Calculated properties

Task: estimate the HISS result for oxygen vacancy near the HfO2/Ge(001) interface (1.2 Å into the amorphous HfO2 from interface 1, the upper (001) face of Ge against HfO2, at a site bonded to 1 Ge + 1 Hf) (remark: one site in one model; a metastable level in HSE06; not converged with the cell's size; the same calculation in HSE06 missed its lab check).
Answer: Fermi energy relative to the Ge VBM at which charge states +1 and 0 are equally stable 0.55 eV

Task: estimate the TASK result for a germanium vacancy (V_Ge) in the vicinity of the Ge(001)-SiO2 interface (0.8 Å into the Ge from interface 1, at a site bonded to 2 Ge + 2 O) (remark: one site in one model; a metastable level in HSE06; a nearby site is lower; a lower state of another sort isn't counted; includes a wider rearrangement of the stack; the carrier is trapped on other atoms nearby; not converged with the cell's size; the same calculation in HSE06 missed its lab check).
Answer: Fermi energy relative to the Ge VBM at which charge states -1 and -2 are equally stable 0.53 eV

Task: estimate the HISS result for interstitial H near the interface of GeO2 on Ge(001) (0.3 Å into the amorphous GeO2 from interface 2, bonded to 1 O at charge +1, bonded to 1 O at charge -1) (remark: one site in one model; one charge is only metastable; the H stays a proton, with its electrons on the stack's own atoms; the same calculation in HSE06 missed its lab check).
Answer: Fermi energy relative to the Ge VBM at which charge states +1 and 0 are equally stable 1.04 eV

Q: What does r2SCAN give for H_i in the interfacial region of Al2O3 on Ge(001) (0.5 Å into the amorphous Al2O3 from interface 2, the lower (001) face of Ge against Al2O3, bonded to 1 O at charge +1, bonded to 1 O at charge -1) (remark: one site in one model; one charge is only metastable; the H stays a proton, with its electrons on the stack's own atoms; not converged with the cell's size; the same calculation in HSE06 missed its lab check)?
A: The Fermi energy relative to the Ge VBM at which charge states +1 and -1 are equally stable is 0.41 eV and the Fermi energy relative to the Ge VBM at which charge states 0 and -1 are equally stable is -0.63 eV.

Q: What does r2SCAN give for interstitial H near the interface of pseudomorphic Ge on Si(001) (7.3 Å into Ge from interface 1, 2 Ge bonds at q = +1, 1 Ge bonds at q = -1) (remark: one site in one model; one charge is only metastable; the same calculation in HSE06 missed its lab check)?
A: The Fermi energy relative to the Ge VBM at which charge states +1 and -1 are equally stable is -0.17 eV.